CaY8MgSi6O26 in P3 was studied in DFT-r2SCAN, where its shear modulus equals 53 GPa and its Young's modulus equals 140 GPa. Within r2SCAN+rVV10, Eu₂H₆Ru in Fm-3m, cubic is found to have a shear modulus of 34 GPa and a Young's modulus of 86 GPa. Within r2SCAN+rVV10, scheelite-type silver perrhenate is found to have a shear modulus of 16 GPa and a Young's modulus of 44 GPa. LiNbO3-type magnesium titanate was studied in DFT-r2SCAN, where its shear modulus equals 90 GPa and its Young's modulus equals 230 GPa. Within DFT (LDA), GaIr₅Ta₄ in C2/m, monoclinic is found to have a shear modulus of 107 GPa and a Young's modulus of 288 GPa. BCNb₂ in Cmcm, orthorhombic was studied in DFT-PBEsol, where its shear modulus equals 176 GPa and its Young's modulus equals 436 GPa. Within DFT-r2SCAN, Ca₃O₄Zn in I-43m, cubic is found to have a shear modulus of 67 GPa and a Young's modulus of 171 GPa. Within DFT-r2SCAN, BaTa₂O₆ (barium metatantalate) in Fm-3m, cubic is found to have a shear modulus of 127 GPa and a Young's modulus of 319 GPa. Hf9ZrInGa3C6Sb in P3m1 was studied in DFT-r2SCAN, where its shear modulus equals 87 GPa and its Young's modulus equals 217 GPa. Within DFT-r2SCAN, N₁₄Re₇Zr₂ in C222₁, orthorhombic is found to have a shear modulus of 138 GPa and a Young's modulus of 345 GPa. Ga₂PdRu in Pmma, orthorhombic was studied in DFT-r2SCAN, where its shear modulus equals 61 GPa and its Young's modulus equals 166 GPa. Within DFT-r2SCAN, C₆Ge₄Hf₁₂MgPb in P-6, hexagonal is found to have a shear modulus of 99 GPa and a Young's modulus of 241 GPa. Within DFT-r2SCAN, Ca₂Mo₂O₁₂ReTl in I4₁/a, tetragonal is found to have a shear modulus of 25 GPa and a Young's modulus of 65 GPa. Within DFT-r2SCAN, Hf₂Lu₂Si₄W in Pnma, orthorhombic is found to have a shear modulus of 89 GPa and a Young's modulus of 222 GPa. Within DFT-r2SCAN, CoScTe in F-43m, cubic is found to have a shear modulus of 74 GPa and a Young's modulus of 184 GPa. C49 HfSi2 in Cmcm was studied in DFT-PBEsol, where its shear modulus equals 102 GPa and its Young's modulus equals 247 GPa.